Nb<sub>2</sub>Mo<sub>3</sub>S<sub>7</sub>Se<sub>3</sub> (space group Cm), two-dimensional structure, 1-layer-thick film | HSE06+D3(BJ) (remark: doubtful) | electron affinity (EA): 5.8 eV
CoCl3 (space group C2/m), sheet, 3 layers | HISS | electron affinity (EA): 4.8 eV
(10-10)-oriented α-GaF<sub>3</sub> surface, slab thickness = 4.3 Å | HISS (remark: doubtful: the cells may differ in a second way, such as a distortion that only some of them made, so their differences needn't come from the stated change) | electron affinity (EA): 4.3 eV
(110)-oriented AlNbO<sub>4</sub> surface (space group I4<sub>1</sub>md), slab thickness = 9.1 Å | r2SCAN | electron affinity (EA): 5.0 eV
(110)-oriented ordered In<sub>0.5</sub>Al<sub>0.5</sub>Bi surface (space group I-42d), slab thickness = 7.0 Å | rev-vdW-DF2 | electron affinity (EA): 4.4 eV
GaSe<sub>2</sub>, I atom occupying a Se lattice site (2-fold site) in a sheet, on 1 of 48 sublattice sites | vdW-DF2 | electron affinity (EA): 4.8 eV
Cd5SSe4 (space group I-4), (100) surface, 19.1 Å film | PBEsol | electron affinity (EA): 5.0 eV
PtS<sub>2</sub>, Fe atom occupying a Pt lattice site in a sheet, doped with 8.33% iron | HSE06 (remark: doubtful) | electron affinity (EA): 5.0 eV
Ag2GeS3 (space group Cc), (010) surface, 18.1 Å film | HSEsol | electron affinity (EA): 4.6 eV
(001)-oriented YAgS<sub>2</sub> surface (space group P-42<sub>1</sub>m), slab thickness = 8.2 Å | optB86b-vdW | electron affinity (EA): 3.7 eV
Sr<sub>2</sub>SbBr, (001) slab, ~10 Å slab cut parallel to the {100} planes of the cubic parent structure | MS-B86bl | electron affinity (EA): 2.4 eV
(100)-oriented Ca<sub>2</sub>PdH<sub>4</sub> surface (space group I4/mmm), slab thickness = 3.5 Å | PBEsol | electron affinity (EA): 3.2 eV
Na2PtS2 (space group Immm), (010) surface, 6.6 Å film | LDA | electron affinity (EA): 3.5 eV
(110)-oriented beta-RbCrCl<sub>3</sub> surface, slab thickness = 12.0 Å | GAM (remark: not the ground state) | electron affinity (EA): 3.5 eV
(100)-oriented KInTe<sub>2</sub> surface (space group I4/mcm), slab thickness = 4.3 Å | MGGAC | electron affinity (EA): 3.1 eV
(11-20)-oriented Ge<sub>5</sub>Si<sub>4</sub>C surface (space group R3m), slab thickness = 3.8 Å | HISS | electron affinity (EA): 4.6 eV
(100)-oriented SrSnS<sub>2</sub> surface (space group P2<sub>1</sub>/m), slab thickness = 8.4 Å | r²SCAN+D3(BJ)-ATM | electron affinity (EA): 2.9 eV
(010)-oriented ordered CdS<sub>0.6</sub>Se<sub>0.2</sub>Te<sub>0.2</sub> surface (space group Imm2), slab thickness = 8.5 Å | LDA | electron affinity (EA): 4.5 eV
(11-20)-oriented MgPbSnSe<sub>3</sub> surface (space group P3m1), slab thickness = 10.3 Å | HISS | electron affinity (EA): 3.7 eV
(100)-oriented Ag<sub>2</sub>GaBO<sub>4</sub> surface (space group I-4), slab thickness = 7.3 Å | HSE03 | electron affinity (EA): 3.8 eV
(001)-oriented BaCdS<sub>2</sub> surface (space group Pnma), slab thickness = 13.8 Å | HSE06 | electron affinity (EA): 3.4 eV
Pb<sub>4</sub>CdTe<sub>5</sub>, (100) slab, ~8 Å slab cut parallel to the {322} planes of the cubic parent structure | PBEsol | electron affinity (EA): 4.1 eV
Ga2SeS (space group R3m), sheet, 1 layer | LDA (remark: doubtful) | electron affinity (EA): 3.8 eV
AgInSe2 (space group R3m), (11-20) surface, 6.5 Å film | PBEsol | electron affinity (EA): 4.7 eV